[r2SCAN-D4//rev-vdW-DF2] sublimation 1/2 Ta2(C3H9NSi)2(NMe2)6(s) → TaC9H27N4Si(g) (C3H9NSi has SMILES C[Si](C)(C)[N-2]), molecular crystal, space group P-1, 6 formula units per primitive cell (remark: the same calculation in rev-vdW-DF2 missed its lab check on differences between like compounds): static sublimation energy (no vibrations) = 123.9 kJ/mol, sublimation enthalpy at 298 K (estimated as the static energy minus 2RT) = 119.0 kJ/mol
[r2SCAN on a learned potential's geometries] excess argon atom in a-Ru50Ta50, mean over cells (remark: the chain of hops may not join up in DFT; a learned potential made the glass): mean hop length along the easiest endless path = 1.8 Å
[binary-encounter-Bethe (BEB) theory on G0W0 levels//ωB97X-D3(BJ)] gaseous tBuBr, name: tert-butyl bromide (remark: not checked against measurements): total electron-impact ionization cross section at 100 eV = 15.3 Å², total electron-impact ionization cross section at 200 eV = 11.8 Å², total electron-impact ionization cross section at 500 eV = 6.78 Å², total electron-impact ionization cross section at 1000 eV = 4.07 Å²
[r2SCAN meta-GGA] Ta2N (P-31m, no. 162), interstitial boron atom, another low site, B takes a site of N and pushes that atom out, B next to 6 Ta and 1 N, host N displaced off the lattice sites, 0.13 Å from the nearest ideal N site: vibrational energy ħω of B in the fixed host (lowest of three modes) = 90 meV, vibrational energy ħω of B in the fixed host (middle of three modes) = 90 meV, vibrational energy ħω of B in the fixed host (highest of three modes) = 95 meV
[HSE06//r2SCAN+rVV10] 4H-SiC(000-1) terminated by one H per top-layer C atom, after adsorption of 6.1 O nm⁻², 0.98 nm² cell (remark: a rebuilt layer, which a real surface needn't reach; on the hexagonally stacked one of this polytype's two terraces; r2SCAN+rVV10 missed its lab check on level shifts; this coverage is unstable against its neighbours, or a lower structure was missed): shift of the vacuum level from the unmodified surface (against the potential deep in the slab) = 0.22 eV
[DD-r2SCAN] α-quartz SiO2 (P3_221, no. 154), arsenic-tin pair (As(Si)–Sn(Si)), in its lowest form at each charge (remark: not checked against measurements): lowest principal value of the elastic dipole (positive if it expands the crystal) (charge +1, Fermi level at the valence band top) = -3.0 eV, middle principal value of the elastic dipole (positive if it expands the crystal) (charge +1, Fermi level at the valence band top) = 2.4 eV, highest principal value of the elastic dipole (positive if it expands the crystal) (charge +1, Fermi level at the valence band top) = 5.3 eV
[r2SCAN+rVV10] hydroxylated anatase TiO2(001), with 4.7 terminal OH per nm², N atom (in C6H18N3Zr; bonded to 2 C and Zr) of the adsorbed product of the step O-H* + Zr(NMe2)4 → O-Zr(NMe2)3* + HNMe2, coverage 0.78 per nm² (remark: the real surface's full reconstruction is left out; the product may have lower forms): bond length N-C = 1.45 Å, bond length N-Zr = 2.07 Å, height above the adsorbate-free surface's top heavy atom = 2.5 Å
[HSE06 on r2SCAN+rVV10 geometries] zinc blende polymorph of Al0.75Sc0.25N with an anion-site As fraction of 4.17%, stress-free, one quasi-random Al36Sc12N46As2 cell (remark: not checked against measurements): energy relative to the wurtzite phase = 108.8 meV per formula unit
[r2SCAN+rVV10] amorphous InGaZnO4 with 6.9 OH/nm², band of the bend of OH bonded to two Zn (one mode per cell) at the reacting site before the step O-H* + HfCl4 → O-HfCl3* + HCl, 1.2 nm² cell (remark: not checked against measurements; one small patch, and a learned potential made the glass): infrared intensity (per cell, field normal to the surface) = 1.9 km/mol
[r2SCAN meta-GGA] GaSb (F-43m) with Se on 3.12% of the Sb sites (5.5×10²⁰ cm⁻³), periodic array of neutral dopants, at the undoped r2SCAN+rVV10 lattice (remark: the same calculation in HSE06 missed its lab check): change from spin-orbit coupling in the optical effective mass (undoped host with as many electrons in rigid bands) = 1 %
[ωB97X-D3(BJ)] the reactant complex of the gas-phase protolysis RuCl2(CO)3 + CH3OH → Ru(CH3O)Cl(CO)3 + HCl, singlet: H-Cl distance (bond that the reaction forms) = 2.34 Å, H-Cl Mayer bond order (bond that the reaction forms) = 0.08
[r2SCAN on r2SCAN+rVV10 geometries] p(2×2)-O/Ir(111) (0.25 ML, fcc hollow), surface Ir atom (bonded to O and 9 Ir, and to Br of the adsorbate; 1.1 Å below the adsorbate-free surface's top heavy atom; one of 3 alike) beside reacted SiBr4 (split into Br2Si (on Ir and O) and 2 × Br (on Ir)), coverage 0.98 per nm² (remark: other products may be lower): Bader charge of Ir (ground state) = 0.26 e, Bader charge of Ir (with the core hole, counting its charge) = 0.09 e, range of the initial-state Ir 4f7/2 shifts over the like atoms (highest less lowest) = 0.16 eV
[LAK on r2SCAN geometries] amorphous GaZnO_x (Ga/Zn = 2/1), O atom (bonded to 1 Ga and 2 Zn at 1.80 to 1.94 Å), defect-free, quenched sample 6 (remark: such values missed their lab check; a learned potential made the glass): quadrupole coupling C_Q of ¹⁷O = 5.45 MHz
[PBEsol ΔSCF on r2SCAN+rVV10 geometries] p(2×1)-O/W(110) (0.5 ML, threefold hollow), N atom (in C6H18N3Ti; bonded to 2 C and Ti, and to W of the surface) of the adsorbed product of the step Ti(NMe2)4 → Ti(NMe2)3* + NMe2*, coverage 0.88 per nm² (remark: not checked against measurements; the product may have lower forms): core-level N 1s binding-energy shift (relative to N bonded to 2 C and Ti in gaseous Ti(NMe2)4, after adding the adsorbate-free surface's work function) = 0.59 eV
[r2SCAN+rVV10//rev-vdW-DF2] reaction ZrCp2Cl2* → ZrCpCl2* + (Cp)* on Al-terminated D023-ZrAl3(110) (remark: this method puts whole depositions too far uphill): reaction energy (each species adsorbed separately) = -0.57 eV
[PBEsol on HSE06 geometries] beta-Ga2O3 (C2/m), N on O's site next to Sn on Ga's site, charge +1, spin 1/2, on the Ga site with 6 O at a mean 2.00 Å and the O site with 3 Ga at a mean 1.87 Å, about Cs symmetry, nucleus: O with 3 Ga at 1.85 to 1.98 Å, 2.66 Å from the atom with the most spin: isotropic ¹⁷O hyperfine coupling a = -20.5 MHz, axial ¹⁷O hyperfine coupling b (A∥ = a + 2b) = -15.8 MHz, quadrupole coupling eQVzz/h of ¹⁷O = 4.48 MHz, net spin on the atom (in its Voronoi cell) = 0.097 electrons